Pd4Cu3Si (I4/mmm) by r²SCAN => Re ε_r at 633 nm wavelength -8.9, imaginary part of the relative permittivity at 633 nm 18
CaThRh4 (F-43m) by r²SCAN => Re ε_r at 633 nm wavelength -13, imaginary part of the relative permittivity at 633 nm 22
BaAg6Zn2 (P4/mmm) by r²SCAN => Re ε_r at 633 nm wavelength -19, imaginary part of the relative permittivity at 633 nm 10
La7Co2Zn2 (Cmmm) by r²SCAN => Re ε_r at 633 nm wavelength -3.1, imaginary part of the relative permittivity at 633 nm 23
Ca2Pd3PtSn4 (P-4m2) by r²SCAN => Re ε_r at 633 nm wavelength -11, imaginary part of the relative permittivity at 633 nm 9.7
GdCdSn2 (P4/mmm) by r²SCAN => Re ε_r at 633 nm wavelength -9.3, imaginary part of the relative permittivity at 633 nm 17
Ba4NTe2 (I4/mmm) by r2SCAN+rVV10 => Re ε_r at 633 nm wavelength 3.7, imaginary part of the relative permittivity at 633 nm 1.1
Sn3Te2Se (Immm) by r2SCAN+rVV10 => Re ε_r at 633 nm wavelength -12, imaginary part of the relative permittivity at 633 nm 57
Ti5NbIn4 (P4/mmm) by r²SCAN => Re ε_r at 633 nm wavelength 0.67, imaginary part of the relative permittivity at 633 nm 22
Y2SnN (R-3m) by r²SCAN => Re ε_r at 633 nm wavelength -2.6, imaginary part of the relative permittivity at 633 nm 13
Ca3MgIn12 (P4/mmm) by r²SCAN => Re ε_r at 633 nm wavelength -30, imaginary part of the relative permittivity at 633 nm 16
Cu3Au4Al (I4/mmm) by r²SCAN => Re ε_r at 633 nm wavelength -12, imaginary part of the relative permittivity at 633 nm 4.0
Ti3PtN (Cmcm) by r²SCAN => Re ε_r at 633 nm wavelength 0.18, imaginary part of the relative permittivity at 633 nm 22
Pd2Pt7CuSb2 (Cmmm) by r²SCAN => Re ε_r at 633 nm wavelength -6.5, imaginary part of the relative permittivity at 633 nm 27
MoP (Pnma) by r²SCAN => Re ε_r at 633 nm wavelength 2.8, imaginary part of the relative permittivity at 633 nm 23
La2IrGa7 (P-4m2) by r²SCAN => Re ε_r at 633 nm wavelength -5.2, imaginary part of the relative permittivity at 633 nm 36
TaRhGa2 (P4/mmm) by r²SCAN => Re ε_r at 633 nm wavelength -1.6, imaginary part of the relative permittivity at 633 nm 22
Hf2ZrSe (Cmcm) by r²SCAN => Re ε_r at 633 nm wavelength 0.94, imaginary part of the relative permittivity at 633 nm 24
NbAuZn4 (P6/mmm) by r²SCAN => Re ε_r at 633 nm wavelength 2.2, imaginary part of the relative permittivity at 633 nm 13
CdPo (F-43m) by r2SCAN+rVV10 => Re ε_r at 633 nm wavelength 13, imaginary part of the relative permittivity at 633 nm 4.9
In3S4 (Fd-3m) by r²SCAN => Re ε_r at 633 nm wavelength 3.7, imaginary part of the relative permittivity at 633 nm 0.22
Sc3AlO (Cmcm) by r²SCAN => Re ε_r at 633 nm wavelength 1.1, imaginary part of the relative permittivity at 633 nm 13
Ba4Bi3O11 (Amm2) by r²SCAN => Re ε_r at 633 nm wavelength 4.2, imaginary part of the relative permittivity at 633 nm 2.4
Nb2SiC (P63/mmc) by r²SCAN => Re ε_r at 633 nm wavelength 2.4, imaginary part of the relative permittivity at 633 nm 36
ScTaAg (P4/nmm) by r²SCAN => Re ε_r at 633 nm wavelength 2.9, imaginary part of the relative permittivity at 633 nm 21
InSn4Bi (C2/m) by r²SCAN => Re ε_r at 633 nm wavelength -34, imaginary part of the relative permittivity at 633 nm 24
Ti6Si2P (P-62m) by r²SCAN => Re ε_r at 633 nm wavelength -6.0, imaginary part of the relative permittivity at 633 nm 18
La4ReBr5 (C2/m) by r2SCAN+rVV10 => Re ε_r at 633 nm wavelength 8.1, imaginary part of the relative permittivity at 633 nm 5.2
ScRh2Al (P4/mmm) by r²SCAN => Re ε_r at 633 nm wavelength 1.3, imaginary part of the relative permittivity at 633 nm 18
LaZn (Cmcm) by r²SCAN => Re ε_r at 633 nm wavelength -12, imaginary part of the relative permittivity at 633 nm 20
TiRhIrPt (Pmmm) by r²SCAN => Re ε_r at 633 nm wavelength 13, imaginary part of the relative permittivity at 633 nm 51
Ba2Ru3B5 (C2) by r²SCAN => Re ε_r at 633 nm wavelength 8.5, imaginary part of the relative permittivity at 633 nm 14